Simulation summary

compound, case, theory, remark, result
"HCl/Si₀.₅Ge₀.₅(100) adsorption system, clean p(2×2) substrate with buckled dimers", "coverage 0.82 per nm², reacted: split into Cl (on Si) and H (on Ge), 1 Cl-H bond opened", r2SCAN+rVV10, this method missed its lab check; one random arrangement of the alloy; other products may be lower, reactive adsorption energy from the gas (negative if exothermic) -2.45 eV
α-cristobalite SiO₂(101) surface with 4.9 single silanol groups per nm², "Ta atom (bonded to 5 O, and to O of the surface) of intact adsorbed Ta(OEt)5, θ = 0.61 nm⁻²", r2SCAN ΔSCF on r2SCAN+rVV10 geometries, "its lab check passed, but had no case like this; its calibration, in a metal, may not carry over; less sure for a transition metal in a compound", Ta 4f7/2 XPS peak position on a binding-energy scale zeroed at the adsorbate-free surface's vacuum level and calibrated with one measured line 31.43 eV